First-principles data

compound; space group; method; result
monoclinic Y4GaSn intermetallic; C2/c; r²SCAN; "electrons per atom (filled shells, Sn 5s) 1.4; band centre from the Fermi level (filled shells, Sn 5s) -7.47 eV; electrons per atom (filled shells, Sn 5p) 3.2; band centre from the Fermi level (filled shells, Sn 5p) -2.13 eV"
trigonal SrMg2As2 (strontium magnesium arsenide); P-3m1; r2SCAN+rVV10; "electrons per atom (filled shells, As 4s) 1.8; band centre from the valence band top (filled shells, As 4s) -9.85 eV; electrons per atom (filled shells, As 4p) 5.0; band centre from the valence band top (filled shells, As 4p) -1.70 eV"
triclinic C15H12N4O4; P-1; r2SCAN+rVV10; "electrons per atom (filled shells, C 2p) 2.6; band centre from the valence band top (filled shells, C 2p) -5.17 eV; electrons per atom (filled shells, H 1s) 0.6; band centre from the valence band top (filled shells, H 1s) -6.27 eV; electrons per atom (filled shells, O 2p) 4.7; band centre from the valence band top (filled shells, O 2p) -2.54 eV"
orthorhombic Ag2K2GeS4; Fddd; r²SCAN; "electrons per atom (filled shells, K 3p) 6.0; band centre from the valence band top (filled shells, K 3p) -13.41 eV; electrons per atom (filled shells, Ag 4d) 9.8; band centre from the valence band top (filled shells, Ag 4d) -3.21 eV; electrons per atom (filled shells, Ge 4s) 1.2; band centre from the valence band top (filled shells, Ge 4s) -9.91 eV"